Cd4Zn2SeS3Te2 in C2
functional: SCAN+rVV10
remark: doubtful: it includes the strain energy of another functional's geometry
energy of mixing from Cd2ZnS2Te and Cd2ZnSe2Te in the I-4m2 structure: 1.490 meV/atom